Simulation summary

* In3Se4, lead-on-indium substitution (6-fold site) in a sheet, 1 in 12: r²SCAN+rVV10 substitution energy E_sub 0.2 eV